Calculated properties

According to transition-state theory on optB88-vdW//r2SCAN+rVV10, the reaction Rh(acac)3 → Rh(acac)2* + acac* (Rh(acac)3 = tris(acetylacetonato)rhodium) on clean TiN(100) (1.78 nm² slab cell, gas phase at 10 Pa) (remark: r2SCAN+rVV10 missed its lab check on sticking probabilities; a higher saddle may lie on the way; crowded by its periodic images; the adsorbed molecule has a nearly broken bond) has a Arrhenius activation energy of the reaction from the adsorbed state (250 °C) of 0.76 eV, a log10 of the rate constant of the reaction from the adsorbed state in s⁻¹ (250 °C) of 4.4 and a log10 of the forward rate per site in s⁻¹, ignoring the reverse reaction (250 °C) of 3.9.

At the transition-state theory on r2SCAN+rVV10 level, the reaction Hf(MeCp)2Me2 → C14H19Hf* + H* (by C-H scission; Hf(MeCp)2Me2 = dimethylbis(methylcyclopentadienyl)hafnium) at a full inhibitor layer of butanethiol (bound by BuSH → C4H9S* + ½ H2; 5.7 per nm²), less one molecule per cell, on bare Ru(0001) slab (1.57 nm² slab cell, gas phase at 10 Pa) (remark: not checked against measurements; with estimated vibrations) shows a Arrhenius activation energy of the reaction from the adsorbed state (250 °C) of 1.61 eV, a log10 of the prefactor of the reaction from the adsorbed state in s⁻¹ (250 °C) of 11.2, a log10 of the rate constant of the reaction from the adsorbed state in s⁻¹ (250 °C) of -4.3, a log10 of the reverse rate constant in s⁻¹ (250 °C) of 4.9 and a log10 of the reaction probability per collision (250 °C) of -17.0.

At the transition-state theory on HSE06-D3(BJ)//r2SCAN+rVV10 level, the reaction Mo(PhEt)2 → Mo(PhEt)* + PhEt (Mo(PhEt)2 = bis(ethylbenzene)molybdenum) on methyl-terminated amorphous SiO2 with residual OH (2.8 Si-CH3 and 1.4 OH per nm²), a model of SiOCH (1.45 nm² slab cell, gas phase at 10 Pa) (remark: r2SCAN+rVV10 missed its lab check on sticking probabilities; a higher saddle may lie on the way; a lower path may exist; an approximate top, which may be no true saddle; one patch of a glass that a learned potential made; the saddle covers only part of the step; the saddle may be that of another motion; the slab may have a lower form) shows a Arrhenius activation energy of the reaction from the adsorbed state (250 °C) of 2.30 eV, a log10 of the reverse rate constant in s⁻¹ (250 °C) of 12.5 and a log10 of the reaction probability per collision (250 °C) of -20.1.

According to transition-state theory on r2SCAN+rVV10, the reaction Ru(EtCp)2 → C14H17Ru* + H* (by C-H scission; Ru(EtCp)2 = bis(ethylcyclopentadienyl)ruthenium) at a full inhibitor layer of (dimethylamino)trimethylsilane (bound by SiMe3(NMe2) → SiC5H14N* + ½ H2; 2.0 per nm²) on bare Cu(100) (1.01 nm² cell, gas at 10 Pa) (remark: not checked against measurements; crowded by its periodic images; with estimated vibrations) has a Arrhenius activation energy of the reaction from the adsorbed state (250 °C) of 1.76 eV, a log10 of the prefactor of the reaction from the adsorbed state in s⁻¹ (250 °C) of 13.7 and a log10 of the rate constant of the reaction from the adsorbed state in s⁻¹ (250 °C) of -3.3.